Calculated properties

[r²SCAN] RuCo in Pm-3m (remark: doubtful: it includes the strain energy of another functional's geometry): total energy with respect to the Pm structure = 20.56 meV/atom
[MACE-MPA-0 (machine-learned potential)] Zr2N2O in C2/m: total energy with respect to the Pm structure = -43.36 meV/atom
[PBEsol] In3GaN4 in P63mc: total energy with respect to the Pm structure = -17.20 meV/atom
[AM05] ordered CdSe0.25Te0.75 in Cm: total energy with respect to the Pm structure = 0.74 meV/atom